DFT results

Crystal; Space group; System; Theory; Result
CaScBi2; R-3m; -; SevenNet-l3i5 (machine-learned potential); formation energy per atom -0.7 eV/atom
wolframite-type GaTaO₄; -; substitutional carbon impurity at the oxygen site (next to 2 Ga and 1 Ta), 1 of 16 replaced; MACE-MPA-0 (machine-learned potential); energy of substitution 7.7 eV
hexagonal Hf₄BiAsP₂; No. 187; -; GGA-PBEsol; bulk modulus 134 GPa
orthorhombic MoVS₃Se; No. 25; neutral copper interstitial, 24-atom simulation cell; r²SCAN+D3(BJ); maximum host-atom displacement Δr_max 0.173 Å
Zn3S2Te; P3m1; (11-20) surface, 5.9 Å film; HISS; calculated E_gap 3.3 eV
orthorhombic Cd₄Hg₂SeSTe₄; No. 21; -; SG4; "Voigt–Reuss–Hill shear modulus 13.56 GPa; E_VRH 36.99 GPa; highest Γ-point phonon frequency of the simulation cell 243.2 cm⁻¹; Poisson's ratio (Voigt–Reuss–Hill average) 0.364; longitudinal sound velocity vl (polycrystalline) 3.133 km/s; transverse acoustic velocity vT in polycrystalline form 1.450 km/s"
rhombohedral InSbGeTe₄; No. 160; nanosheet, 1L nanosheet; HSEsol; calculated E_gap 0.7 eV
monoclinic Sr₂CaI₆; No. 12; -; TASK; reciprocal of the direction-averaged inverse hole effective mass 1.153 mₑ